Computed values

Crystal, Space group, Case, Theory, Remark, Theoretical smallest direct gap [eV]
ordered Sn0.25Si0.75C (11-20), No. 160, 8.1 Å film, HSEsol, "doubtful: the step to a band edge, which was taken from another method's bands, may not hold here", 0.962